cubic MgNiCuZn [F-43m] was studied in PET-OMat-S (machine-learned potential), where its lowest zone-center optical phonon frequency (negative if imaginary) equals 126.9 cm-1.
cubic ZrIrZnIn [F-43m] (+2% [110] uniaxial strain) was studied in r2SCAN, where its lowest zone-center optical phonon frequency (negative if imaginary) equals 95.59 cm-1.
TiPdNiAl [F-43m] was studied in r2SCAN, where its lowest zone-center optical phonon frequency (negative if imaginary) equals 86.13 cm-1.
rhombohedral RbIrSe2 [R3m] was studied in PBEsol, where its lowest zone-center optical phonon frequency (negative if imaginary) equals 72.02 cm-1.
monoclinic AsNS2F6 [C2/m] (under an applied pressure of 0.5 GPa) was studied in HSE06+D3(BJ), where its lowest zone-center optical phonon frequency (negative if imaginary) equals 55.66 cm-1.
monoclinic Na2MgZrSe4 [P2/m] was studied in PBEsol, where its lowest zone-center optical phonon frequency (negative if imaginary) equals 48.50 cm-1.
Within PBEsol, cubic BaSrAgBi [F-43m] (under an applied pressure of 4 GPa) is found to have a lowest zone-center optical phonon frequency (negative if imaginary) of 64.06 cm-1.
rhombohedral K3SbSe3 [R3m] (at the lattice parameters of K3SbTe3) was studied in PBEsol, where its lowest zone-center optical phonon frequency (negative if imaginary) equals 40.49 cm-1, its orientationally averaged electronic relative permittivity ε_r,∞ equals 4.264, its isotropically averaged refractive index n(λ → ∞) equals 2.065 and its optical anisotropy Δn (n_e − n_o) equals -0.248.
Within Stillinger-Weber (force field), Cd6SeS3Te2 [C2] (+3.6% shear strain between [100] and [010]) is found to have a lowest zone-center optical phonon frequency (negative if imaginary) of 76.44 cm-1.
Within PBEsol, monoclinic B3AlN2As2 [Cm] is found to have a lowest zone-center optical phonon frequency (negative if imaginary) of -257.7 cm-1.
monoclinic Sr2SiF8 [C2/m] (+2% [001] uniaxial strain) was studied in SevenNet-l3i5 (machine-learned potential), where its lowest zone-center optical phonon frequency (negative if imaginary) equals 75.34 cm-1.
CdGa2O4 [P-42m] (+2.4% biaxial strain in the (001) plane, other dimensions held) was studied in PBEsol, where its lowest zone-center optical phonon frequency (negative if imaginary) equals 89.69 cm-1, its orientationally averaged electronic relative permittivity ε_r,∞ equals 4.077 and its isotropically averaged refractive index n(λ → ∞) equals 2.019.
Within HSE06+D3(BJ), triclinic NbS2F2 [P-1] (under an applied pressure of 1 GPa) is found to have a lowest zone-center optical phonon frequency (negative if imaginary) of 126.0 cm-1.
Within HISS, AlB2-type ZrB2 [P6/mmm] is found to have a lowest zone-center optical phonon frequency (negative if imaginary) of 483.5 cm-1.
ZrMoS3Te [P3m1] was studied in r²SCAN+D3(BJ), where its lowest zone-center optical phonon frequency (negative if imaginary) equals 24.18 cm-1.
tetragonal In2SnF4 [I4/mmm] was studied in LDA, where its lowest zone-center optical phonon frequency (negative if imaginary) equals 51.40 cm-1.
rhombohedral In2Al2P3Sb [R3m] (biaxially strained by +2% in the (11-20) plane) was studied in HISS, where its lowest zone-center optical phonon frequency (negative if imaginary) equals 50.37 cm-1.
rhombohedral B5PAsSb3 [R3m] (biaxially strained by +1.5% in the (10-10) plane) was studied in PBEsol, where its lowest zone-center optical phonon frequency (negative if imaginary) equals 68.78 cm-1.
Within PBEsol, monoclinic MgZnPoTe [Cc] is found to have a lowest zone-center optical phonon frequency (negative if imaginary) of 39.03 cm-1.
ZrNbGe2Sb2 [P4mm] was studied in rev-vdW-DF2, where its lowest zone-center optical phonon frequency (negative if imaginary) equals 95.14 cm-1.
Within PET-MAD-S 1.6 (machine-learned potential), rhombohedral MgZn4Se3Te2 [R3m] is found to have a lowest zone-center optical phonon frequency (negative if imaginary) of 30.53 cm-1, a lattice thermal conductivity at 300 K, averaged over x, y and z of 11.00 W/m·K, a phonon thermal conductivity perpendicular to the c-axis at 300 K of 12.61 W/m·K and a κ_l,avg (300 K, no isotope scattering) of 11.50 W/m·K.
Within PBEsol, rhombohedral Ti2InC [R3m] is found to have a lowest zone-center optical phonon frequency (negative if imaginary) of 93.58 cm-1.
Ag2CdSiS4 [Pmn21] (-2.4% biaxial strain in the (010) plane) was studied in PBEsol, where its lowest zone-center optical phonon frequency (negative if imaginary) equals 29.75 cm-1.
Within PBEsol, tetragonal Y2ZrInO [P4/mmm] is found to have a lowest zone-center optical phonon frequency (negative if imaginary) of 101.0 cm-1, a basal-plane resistivity due to electron-phonon scattering at 300 K of 42.80 μΩ-cm, a ρ_c (phonon-limited, 300 K) of 61.29 μΩ-cm, an electron-phonon coupling parameter of 0.467 and an electron mean free path (EMFP) at 300 K of 4.538 nm.